First-principles data

r2SCAN+rVV10 gives NaTlNpTe3 (space group P21/m) an electron effective mass along b of 4.9 m0 and an electron mass in a direction 4° away from the perpendicular to the b–c plane of 43 m0.